First-principles data

Q: What does VASP (PBE, rigid bands) give for the H/Ge$_1$Si$_1$/H slab with hole doping of 21×10¹² cm⁻²?
A: The Stark shift of the gap is 31 meV, the gate voltage is -1.54 V and the capacitance-equivalent thickness is 1.68 nm.